Computed values

According to r²SCAN, AsNb4Ni (space group P4/mcc, no. 124) has a lattice parameter a of 6.228 Å, a length of lattice vector c of 5.046 Å, a crystallographic density D_x of 8.573 g/cm^3, a mean nearest-neighbour distance of 2.575 Å and a shortest interatomic distance of 2.523 Å.

According to PBEsol, a Cr substitutional on Al (Cr_Al) in AlB2 (aluminum diboride) (space group P6/mmm, no. 191) (4.17% Cr doping) has a lattice parameter a of 2.993 Å, a length of lattice vector c of 3.247 Å, an average distance from the impurity site to the 12 nearest atoms of 2.358 Å and a relative change in volume per atom of -0.732 %.